Crystal & Symmetry & Theory & Remark & Energy of mixing from Ca and Li in the Fm-3m structure [meV/atom] \\
\hline
CaLi$_3$ & Pm$\bar{3}$m, #221 & DFT-PBE & doubtful: the cell and its end members may not have kept one structure & 64.06 \\
Ca$_3$Li & Pm$\bar{3}$m, #221 & DFT-PBEsol & doubtful: the cell and its end members may not have kept one structure & 56.38 \\